DFT results

Crystal & Space group & Case & Functional & net spin moment [μB per atom] \\
\hline
rhombohedral In3Co4Mn & #166 & (0001) biaxial strain, ε = +0.5% & r2SCAN & 0.9 \\
tetragonal CoFe6Si & #123 & (110) biaxial strain, ε = +1% & r2SCAN & 2.1 \\
orthorhombic Cd2Ni3Pd3 & #47 & - & LDA & 0.2 \\
orthorhombic Au2V & #63 & (010) biaxial strain, ε = +3.6% & HSE06 & 0.0 \\
CoNi5 & Amm2 & - & PBEsol & 0.8 \\
tetragonal Fe4PdCo2 & #107 & - & PBEsol & 2.0 \\
trigonal BiCr2Te6 & #162 & ferromagnetic (11-20) planes stacked antiferromagnetically & PBEsol & 0.0 \\
tetragonal NiCaO2 & #123 & - & LDA (VWN) & 0.1 \\